First-principles data

ZrRh5Al4, (101) slab, ca. 9 Å thick, in the ordered crystal's own setting, outermost Al sites occupied by In / DFT (PBEsol) / density of states within about 0.2 eV of the Fermi level 0.485 states/eV per atom
Pb6S2TeSe3 (space group C2) / HSE06 hybrid DFT / energy of mixing from Pb3SSe2 and Pb3STe2 in the C2/m structure 6.426 meV/atom
M'-YTaO4 (space group P2/c, monoclinic), Sc incorporated on the Y sublattice (Sc_Y), 1 in every 4 substituted / DFT (PBEsol) / substitution energy 0.9 eV
K2N2F (space group P-1, triclinic), P incorporated on the N sublattice (P_N), 1 in every 14 substituted / DFT (PBEsol) / substitution energy 0.6 eV